Hf8AgLaCa2Ba4O24 [#6], temperature: 300; Boltzmann equation in the hybrid HSE06; direction-averaged lattice thermal conductivity κ_lat at 300 K from the HSE06 phonon BTE 1.75 W m⁻¹ K⁻¹; smallest eigenvalue of κ_lat (HSE06, phonon BTE, T = 300 K) 1.53 W m⁻¹ K⁻¹; highest-to-lowest directional ratio of lattice thermal conductivity κl at 300 K obtained by solving the BTE with HSE06 1.27; phonon ⟨Γ/ω⟩ at 300 K (HSE06, BTE) 4.26 %; wave-like tunneling fraction of κL at 300 K from the Boltzmann transport equation with HSE06 42.24 %
WBSe3 [#160], temperature: 300; Boltzmann equation in the hybrid HSE06+D3; direction-averaged lattice thermal conductivity κ_lat at 300 K from the HSE06 phonon BTE 59.30 W m⁻¹ K⁻¹; phonon ⟨Γ/ω⟩ at 300 K (HSE06, BTE) 0.15 %; wave-like tunneling fraction of κL at 300 K from the Boltzmann transport equation with HSE06 0.14 %